KCaAs in P4/nmm was studied in PBEsol on HSE06 bands + SOC, where its orientation-averaged electron mobility at 300 K equals 104.5 cm²/Vs, its mobility of electrons within the basal plane at T = 300 K equals 110.2 cm²/Vs and its electron mobility (∥ c, 300 K) equals 93.17 cm²/Vs. Sr2Ca2Bi2S in I4/mmm (-4.5% uniaxial strain along [001]) was studied in hybrid DFT (HSE06), where its lattice constant a equals 5.265 Å, its lattice constant c equals 16.63 Å, its density equals 5.080 g/cm3, its mean nearest-neighbor separation equals 2.887 Å, its shortest Bi–X distance (X in the first shell) equals 3.244 Å and its longest Bi–neighbour distance in the first coordination sphere equals 3.798 Å. Ba3VSe5 in I4/mcm was studied in DFT (r2SCAN), where its largest local spin magnetic moment μ_spin equals 1.035 μ_B. Ti3Pt2Si in P4/mmm was studied in hybrid DFT (HSE06), where its bulk modulus B_0 equals 192 GPa. Within r²SCAN+D3(BJ)-ATM, ordered Sc0.4In0.2Al0.4N in C2/m (under biaxial strain of +2% in the (001) plane, other dimensions fixed) is found to have a computed min. direct gap of 2.410 eV. Within HSE12s+SOC, TaNbCo in Fmmm is found to have a computed bandgap energy of 0.00 eV. Within DFT-PBEsol, Mg2CdZn3Te6 in P3m1 is found to have a C13 of 27.23 GPa, a C33 of 81.44 GPa, a C44 of 12.18 GPa, a ν_VRH of 0.335, a longitudinal wave speed c_L in a polycrystal of 3.547 km/s and a polycrystalline transverse sound velocity of 1.767 km/s. Within DFT (r2SCAN), ordered Cs0.5Rb0.5LaO2 in P-6m2 is found to have a conduction-band effective mass of 0.63 m₀. Tl2BiOF5 in I4mm was studied in PBE0 (remark: without LO-TO splitting), where its highest-frequency Γ mode without LO–TO splitting equals 688 1/cm. SrZn2TeO6 in R-3 was studied in hybrid DFT (HSE06), where its C33 equals 126.7 GPa, its C44 equals 34.17 GPa, its ν_VRH equals 0.303, its longitudinal wave speed c_L in a polycrystal equals 5.579 km/s, its polycrystalline transverse sound velocity equals 2.963 km/s and its Debye temperature derived from elastic moduli equals 411.4 K. HfTiN2S in I4mm (under biaxial strain of +0.5% in the (001) plane) was studied in LC-ωPBE+SOC, where its computed min. direct gap equals 6.472 eV, its energy relative to the unstrained structure equals 0.683 meV/atom and its ⟨σ_∥⟩ (tension positive) equals 1.210 GPa. Within DFT (r2SCAN), HfMo2Si2C5 in P3m1 (same cell size and shape as TiMo2Si2C5) (remark: without LO-TO splitting) is found to have a highest-frequency Γ mode without LO–TO splitting of 840 1/cm. CdZnSeTe in Pmm2 (+1% biaxial strain in the (001) plane) was studied in DFT (r2SCAN), where its lattice constant a equals 4.332 Å, its b-axis lattice constant equals 4.388 Å, its lattice constant c equals 6.069 Å, its density equals 5.532 g/cm3, its mean nearest-neighbor separation equals 2.590 Å and its shortest Cd–X distance (X in the first shell) equals 2.671 Å. Al3PAs2 in P63mc was studied in DFT-PBEsol, where its lowest ω_opt(Γ) (< 0 if imaginary) equals 44.90 1/cm, its average high-frequency dielectric constant equals 9.160, its average lattice thermal conductivity at 300 K equals 39.23 W/mK, its 300 K lattice thermal conductivity (LTC) transverse to the c axis equals 44.43 W/mK, its c-axis lattice thermal conductivity at 300 K equals 28.81 W/mK and its lattice thermal conductivity (κ_xx + κ_yy + κ_zz)/3 at 300 K with one isotope per element equals 39.23 W/mK. ordered Ba0.5Sr0.5SO4 in R-3 was studied in hybrid DFT (HSE06), where its lattice constant a equals 5.163 Å, its lattice constant c equals 23.19 Å, its density equals 3.880 g/cm3, its mean nearest-neighbor separation equals 1.686 Å, its shortest Ba–X distance (X in the first shell) equals 2.934 Å and its longest Ba–neighbour distance in the first coordination sphere equals 3.003 Å. Hf4Ir4BiSb3 in P-43m was studied in DFT-PBEsol, where its longitudinal wave speed c_L in a polycrystal equals 4.365 km/s, its polycrystalline transverse sound velocity equals 2.293 km/s and its Debye temperature derived from elastic moduli equals 277.6 K. Within SOGGA11, ordered Al0.5In0.5N in P-4m2 (under uniaxial strain of +2% in the [100] direction) is found to have a lowest ω_opt(Γ) (< 0 if imaginary) of 200.9 1/cm. Pb3MgS2Se2 in R-3m was studied in DFT (LDA), where its V/N equals 24.0 Å^3/atom. NiAs-type TiAs in P63/mmc (+1.5% shear strain between [11-20] and [1-100]) was studied in HSE12s, where its computed bandgap energy equals 0.00 eV. CaInGaTe2S2 in P1 was studied in PET-MAD-S 1.6 (machine-learned potential), where its V/N equals 29.8 Å^3/atom. Within r²SCAN+D3(BJ), InGaSSe in Cm (-2.25% biaxial strain in the (001) plane) is found to have a computed min. direct gap of 2.112 eV. Within B3LYP, CsVI3 in P63/mmc (remark: not the ground state) is found to have a net spin moment of 0.60 μ_B/atom. Within PBEsol+DMFT, AuCrO2 in R-3m (on the lattice of AuNiO2) is found to have a computed bandgap energy of 1.51 eV. CsMgAgSe2 in Cmme was studied in DFT (LDA), where its E_form equals -0.96 eV per atom.